transition-state theory on optB88-vdW//r2SCAN+rVV10 (no better than guessing on published processes) predicts that the initial uptake of HfI4 after the inhibitor butanal (100 Pa; a full layer wherever it stays) on clean W(110) vs. a-Si<sub>3</sub>N<sub>4</sub> bearing 4.3 NH<sub>2</sub>/nm² and 4.3 NH/nm² (precursor partial pressure 10 Pa) (remark: r2SCAN+rVV10 missed its lab check on sticking probabilities; first steps on ideal surfaces, not a film's selectivity; one patch of a glass that a learned potential made; the limits are for a further step that takes 1 s or no time; the slab has a lower form; this approach missed its lab check on selectivity; uptake on Si3N4 may be too high; uptake on W(110) is rough) has a lower bound on the uptake rate on W(110) relative to that on Si<sub>3</sub>N<sub>4</sub> at 150 °C, as log10 of -28.0, a lower bound on the uptake rate on W(110) relative to that on Si<sub>3</sub>N<sub>4</sub> at 250 °C, as log10 of -24.6, a lower bound on the uptake rate on W(110) relative to that on Si<sub>3</sub>N<sub>4</sub> at 350 °C, as log10 of -23.5, an upper end of the range of log10(rate on W(110) / rate on Si<sub>3</sub>N<sub>4</sub>) for uptake at 150 °C of -4.0, an upper end of the range of log10(rate on W(110) / rate on Si<sub>3</sub>N<sub>4</sub>) for uptake at 250 °C of -4.3 and an upper end of the range of log10(rate on W(110) / rate on Si<sub>3</sub>N<sub>4</sub>) for uptake at 350 °C of -4.5.